Simulation summary

Calculations on ordered Sn0.5Ge0.25Si0.25 (#6) with DFT (LDA) yield a density of states within about 0.4 eV of the Fermi level of 0.084 states/eV per atom. Calculations on Au1 Pd8 Sn2(110) (#12) (7.8 Å film) with HSEsol (remark: doubtful: it includes the strain energy of another functional's geometry) yield a surface energy of 1.58 J/m². Calculations on the (10-10) surface of Cd2ZnSe3 (P31m) (18.8 Å film) with PET-OMAD-S (machine-learned potential) yield a surface energy of 0.29 J/m². With DFT (PBEsol), we obtain for a neutral Au antisite on the As site (Au(As)) in As1 Au2 Ca2 Sb1 (#156) (24-atom cell) a mean outward shift of the defect site's first shell of neighbours of 0.099 Å and a largest shift of a host atom of 0.424 Å. With r²SCAN+rVV10, we obtain for the neutral Ni vacancy (V(Ni)) in Ag1 Ni2 Pd1 Sc4 (#166) (32-atom cell, from the pure elements) a defect formation energy of 1.36 eV. Calculations on a neutral Sb vacancy in Zr2Ni4GaSb (P-3m1) (32-atom cell) with hybrid DFT (HSE06) yield a density of states within about 0.4 eV of the Fermi level of 0.396 states/eV per atom. Calculations on Co2 Pt1(100) (#62) (5.1 Å film) with MEAM (force field) (remark: doubtful: this method may have relaxed the cell to another structure than the given one) yield a surface energy of 2.75 J/m². Calculations on Mn substituting for vanadium (Mn(V)) in Mo2 N4 Ti1 V1 (#156) (1 in 4) with hybrid DFT (HSE06) (remark: doubtful: it includes the strain energy of another functional's geometry) yield a substitution energy of 2.42 eV. Calculations on Ge substituting for Si (Ge(Si)) in Hf5 Si3 (#193) (1 in 18) with vdW-DF3-opt1 (remark: doubtful: it includes the strain energy of another functional's geometry) yield a substitution energy of 0.04 eV. With TM, we obtain for platinum(10-10) (#194) (9.5 Å film) a density of states within about 0.4 eV of the Fermi level of 1.203 states/eV per atom. With DFT (r2SCAN), we obtain for Ba1 Ge1 Ir1 O6(11-20) (#149) (10.2 Å film) (remark: not the ground state; doubtful) a net moment of 0.22 μB per atom. Calculations on silver gallium telluride(010) (#14) (12.2 Å film) with DFT (PBEsol) yield an electron affinity of 4.03 eV.